Calculated properties

hexagonal Y-Mg-Ir-Pt compound Y3Mg3IrPt2 in P-62m by r2SCAN meta-GGA => width of the hyperbolic region 0.00 eV, average interband contribution to Im(ε) in the 800–2500 nm range 38
monoclinic F3Mn2O in C2/m by r2SCAN+U => mean net atomic charge of Mn from Bader analysis 1.79 e, mean net atomic charge of O from Bader analysis -1.17 e, mean net atomic charge of F from Bader analysis -0.80 e
orthorhombic Ag2AsK4P in Amm2 by r2SCAN+rVV10 => silver electric field gradient (V_zz) -21.6 ×10²¹ V/m², η of the EFG at Ag 0.20, arsenic electric field gradient (V_zz) -6.62 ×10²¹ V/m², η of the EFG at As 0.75, absolute value of eQV_zz/h at the arsenic nucleus 49.8 MHz, frequency of the uppermost As NQR line 27.1 MHz
tetragonal Ni-Ir-Pt compound NiIr2Pt in P4mm by r2SCAN meta-GGA => nickel electric field gradient (V_zz) 2.73 ×10²¹ V/m², η of the EFG at Ni 0.00, absolute value of eQV_zz/h at the nickel nucleus 10.7 MHz, frequency of the uppermost Ni NQR line 5.34 MHz
orthorhombic Na2NiRhF8 (sodium nickel rhodium fluoride) in Cmmm by r2SCAN+U => average Bader volume of Na 7.8 Å³, average Bader volume of Ni 9.9 Å³, average Bader volume of Rh 10.7 Å³, average Bader volume of F 15.1 Å³
orthorhombic CuNiPdO4 (copper nickel palladium oxide) in Imma by r2SCAN+U => volume scaling exponent of the magnetic moment 1.05, hydrostatic bulk modulus 164 GPa
hexagonal BaPtSb (barium platinum antimonide) in P-6m2 by r2SCAN+rVV10 => absolute value of eQV_zz/h at the antimony nucleus 184 MHz, frequency of the uppermost Sb NQR line 55.3 MHz
monoclinic C4H14Na2O9S4 in Pc by r2SCAN+rVV10 => H 1s electron count per atom (filled states) 0.5, centroid of the occupied H 1s PDOS (E_VBM = 0) -6.27 eV, C 2p electron count per atom (filled states) 3.1, centroid of the occupied C 2p PDOS (E_VBM = 0) -5.35 eV, O 2p electron count per atom (filled states) 4.9, centroid of the occupied O 2p PDOS (E_VBM = 0) -3.92 eV
monoclinic La-Mg-Ga compound LaMg3Ga2 in C2/m by r2SCAN meta-GGA => elastic constant C11 80.5 GPa, elastic constant C12 39.4 GPa, elastic constant C13 40.8 GPa, elastic constant C22 101 GPa, elastic constant C23 30.2 GPa, elastic constant C33 85.0 GPa
monoclinic La3Cu4Ge2 (lanthanum copper germanide) in C2/m by r2SCAN meta-GGA => compression modulus 78 GPa
monoclinic Na3Ce2PaSe6 (sodium cerium protactinium selenide) in C2/m by r2SCAN+rVV10 => Ce 5d electron count per atom (filled states) 1.8, Ce 4f electron count per atom (filled states) 1.3, mean energy of the filled cerium 4f states measured from the Fermi level -0.89 eV, Pa 6d electron count per atom (filled states) 2.3, Pa 5f electron count per atom (filled states) 1.9, mean energy of the filled protactinium 5f states measured from the Fermi level -1.15 eV
SrCdTc2O8 in I-4 by HSE06 hybrid DFT => highest Tc on-site moment magnitude within atom-centered spheres 0.42 μ_B
monoclinic indium orthoniobate in C2/m by r2SCAN meta-GGA => elastic constant C46 2.5 GPa
monoclinic CoGeNa2O4 in Pc by r2SCAN+U => O 2p electron count per atom (filled states) 5.2, centroid of the occupied O 2p PDOS (E_VBM = 0) -2.95 eV
marcasite-type iron diphosphide in Pnnm by r2SCAN with spin–orbit coupling => electronic band gap at the r2SCAN+SOC level 0.65 eV; vs observed: band gap = 0.4 eV (C18)
monoclinic Ba3Ga2Se6 (barium gallium selenide) in C2/c by r2SCAN+rVV10 => elastic constant C11 78.8 GPa, elastic constant C12 15.9 GPa, elastic constant C13 15.6 GPa, elastic constant C22 64.1 GPa, elastic constant C23 24.8 GPa, elastic constant C33 47.4 GPa